DFT results

At the r2SCAN+rVV10 level, orthorhombic potassium triiodomercurate [Pna21, no. 33] shows a 3p-projected electron count per K site in the occupied bands of 6.0, a normalized first moment of the occupied K 3p projected density of states about the VBM of -12.89 eV, a 5d-projected electron count per Hg site in the occupied bands of 10, a normalized first moment of the occupied Hg 5d projected density of states about the VBM of -6.10 eV, a 5p-projected electron count per I site in the occupied bands of 5.5 and a normalized first moment of the occupied I 5p projected density of states about the VBM of -1.25 eV.
At the r2SCAN meta-GGA level, orthorhombic Ga4In3Au4 [Immm, no. 71] shows a 5d-projected electron count per Au site in the occupied bands of 9.5, an occupied Au 5d band centre relative to E_F of -5.21 eV, a 5s-projected electron count per In site in the occupied bands of 1.4, an occupied In 5s band centre relative to E_F of -4.67 eV, a 5p-projected electron count per In site in the occupied bands of 1.7 and an occupied In 5p band centre relative to E_F of -4.16 eV.
At the r2SCAN meta-GGA level, orthorhombic Mo3Lu2Si4 [Pnma, no. 62] shows a 3p-projected electron count per Si site in the occupied bands of 2.8 and an occupied Si 3p band centre relative to E_F of -3.72 eV.
At the r2SCAN+rVV10 level, tetragonal Bi2MgLa [P4/mmm, no. 123] shows a 5d-projected electron count per La site in the occupied bands of 2.4, a 4f-projected electron count per La site in the occupied bands of 0.2, an occupied La 4f band centre relative to E_F of -1.19 eV, a 6s-projected electron count per Bi site in the occupied bands of 1.7, an occupied Bi 6s band centre relative to E_F of -10.96 eV and a 6p-projected electron count per Bi site in the occupied bands of 3.6.